Calculated properties

compound & space group & case & theory & remark & mean in-plane stress, positive in tension [GPa] \\
\hline
WHfO5 & #6 & -3% (100) biaxial strain & PBEsol & - & -6.998 \\
baddeleyite-type HfO2 & - & -2.25% biaxial strain parallel to (001), zero out-of-plane strain & r2SCAN & - & -14.54 \\
ordered Ge0.5Si0.5C & #156 & +3.6% biaxial strain parallel to (11-20), zero out-of-plane strain & PBEsol & - & 16.55 \\
GaInO3 & #155 & +3% biaxial strain parallel to (10-10), zero out-of-plane strain & PBEsol & - & 10.65 \\
ordered Mg0.5Zn0.5F2 & #65 & -1.5% (001) biaxial strain & LDA & doubtful & -3.008 \\
HfSiSe & P4/nmm & +1% biaxial strain in the (001) plane & PBEsol & - & 2.207 \\
Ta3NbN4O4 & Cm & +3% biaxial strain in the (001) plane, other dimensions held & r2SCAN & - & 14.22 \\
face-centered cubic Cu & - & +0.8% (001) biaxial strain & PBE & doubtful & 0.870 \\
V2CuO6 & #2 & -0.75% (010) biaxial strain & PBEsol & doubtful & -1.607 \\
TiWO4 & #113 & +4.5% (001) biaxial strain & PBEsol & - & 16.76 \\
ZnSnS2 & #160 & +1.2% (0001) biaxial strain & rev-vdW-DF2 & doubtful & 1.225 \\
SnInAg2 & #156 & -0.8% (0001) biaxial strain & PBEsol & - & -1.054 \\
Mn4Cu4PAs3 & #38 & -2% (001) biaxial strain & PBEsol & not the ground state; doubtful & -2.295 \\
ordered Ge1.5Si1.5N4 & #146 & -1.2% (0001) biaxial strain & PBEsol & - & -6.247 \\
GaCu2Ag3Ni2 & #47 & -3% (001) biaxial strain & PBE & doubtful & -3.662 \\
In8CuAg3 & #21 & -4.5% biaxial strain parallel to (001), zero out-of-plane strain & r2SCAN & - & -9.952 \\
SnCuInAg & #6 & +2.4% (001) biaxial strain & PBEsol & doubtful & 1.989 \\
GeBiSbTe4 & #12 & -2.4% biaxial strain parallel to (001), zero out-of-plane strain & PBEsol & - & -3.417 \\
SiGe5N8 & Pm & +1.5% biaxial strain in the (001) plane, other dimensions held & LDA & - & 7.066 \\
In2NAs & Pmn21 & +3.6% biaxial strain in the (001) plane & PBE+D3(BJ) & - & 4.363 \\
Cd4S3Se & Cm & -4.5% biaxial strain in the (001) plane, other dimensions held & PBE & - & -6.138 \\
theta-Al2O3 & - & +3% (001) biaxial strain & PBEsol & - & 11.37 \\
Zr2PbBaO6 & #25 & +3% (001) biaxial strain & r2SCAN & - & 7.891 \\
YLuO3 & P-3m1 & +1% biaxial strain in the (0001) plane, other dimensions held & PBEsol & - & 4.103 \\
GeSi2N4 & #160 & +3.6% (11-20) biaxial strain & LDA & - & 22.56 \\
Cu6RhIr & #187 & +2.4% (0001) biaxial strain & PET-OMat-S (machine-learned potential) & - & 6.119 \\
Cu3Pt2 & #166 & +2% biaxial strain parallel to (11-20), zero out-of-plane strain & PBE & doubtful & 7.604 \\
PdAuSn8 & C222 & +3% biaxial strain in the (100) plane, other dimensions held & r2SCAN & - & 3.352 \\
CuYOS & #25 & +0.8% (001) biaxial strain & PBEsol & doubtful & 1.498 \\
AuCu3-type Sn3Th & - & -3% (001) biaxial strain & r2SCAN & - & -2.490 \\
Pt3GeSi & #63 & -1% (001) biaxial strain & PBE & - & -1.636 \\
kesterite-type SnZnCu2Se4 & - & -1.5% (001) biaxial strain & PBEsol & doubtful & -1.198 \\